Task: estimate the PW6B95-D3(BJ)//ωB97X-D3(BJ) result for the vapor-phase conversion of Hf(C$_{2}$H$_{5}$)Cl$_{3}$ and Zn(C$_{2}$H$_{5}$)$_{2}$ into Hf(C$_{2}$H$_{5}$)$_{2}$Cl$_{2}$ and Zn(C$_{2}$H$_{5}$)Cl by exchange of ligands (remark: not checked against measurements).
Answer: Δ$_{r}$H(298 K) 34.0 kJ mol⁻¹

Q: What does r²SCAN-D4//ωB97X-D3(BJ) give for the homogeneous gas-phase protolytic reaction between NbCl$_{5}$ and CH$_{3}$CH$_{2}$OH producing Nb(CH$_{3}$CH$_{2}$O)Cl$_{4}$ and HCl (remark: the same calculation in ωB97M-V missed its lab check on transition metals' reaction enthalpies)?
A: The Δ$_{r}$H(298 K) is -40.9 kJ mol⁻¹.

Q: What does r²SCAN-D4//ωB97X-D3(BJ) give for the vapor-phase conversion of PtF$_{6}$ and SiCl$_{4}$ into PtClF$_{5}$ and SiCl$_{3}$F by exchange of ligands (remark: not checked against measurements; strong spin-orbit coupling is left out)?
A: The Δ$_{r}$H(298 K) is -125.0 kJ mol⁻¹.

Q: What does PBE0-D3(BJ)//ωB97X-D3(BJ) give for the gas-phase oxidative addition of Si$_{2}$H$_{6}$ to the ruthenium complex Ru(cod)(CO)$_{2}$, yielding Ru(SiH$_{3}$)$_{2}$(cod)(CO)$_{2}$ (cod: 1,5-cyclooctadiene) (remark: the same calculation in ωB97M-V missed its lab check on transition metals' reaction enthalpies)?
A: The Δ$_{r}$H(298 K) is -164.0 kJ mol⁻¹.

Q: What does r²SCAN-D4//ωB97X-D3(BJ) give for the gas-phase protolysis Co(Me-amd)2 + HI → Co(Me-amd)I + HMe-amd (HMe-amd: N,N'-dimethylacetamidine, Me-amd: N,N'-dimethylacetamidinate) (remark: the same calculation in ωB97M-V missed its lab check on transition metals' reaction enthalpies)?
A: The Δ$_{r}$H(298 K) is -55.9 kJ mol⁻¹.

Task: estimate the r²SCAN-D4//ωB97X-D3(BJ) result for the gas-phase protolysis SiH(CH3)3 + H2 → SiH2(CH3)2 + CH4.
Answer: Δ$_{r}$H(298 K) -10.5 kJ mol⁻¹

Q: What does PW6B95-D3(BJ)//ωB97X-D3(BJ) give for the gas-phase protolysis Co(tmeda)Cl2 + (CH3)2NNH2 → Co(CH3N(CH3)NH)(tmeda)Cl + HCl (tmeda: tetramethylethylenediamine) (remark: the same calculation in ωB97M-V missed its lab check on transition metals' reaction enthalpies)?
A: The Δ$_{r}$H(298 K) is 116.4 kJ mol⁻¹.

Q: What does r²SCAN-D4//ωB97X-D3(BJ) give for the vapor-phase conversion of MoO$_{2}$F$_{2}$ and TiCl$_{4}$ into MoO$_{2}$ClF and TiCl$_{3}$F by exchange of ligands (remark: not checked against measurements)?
A: The Δ$_{r}$H(298 K) is -23.5 kJ mol⁻¹.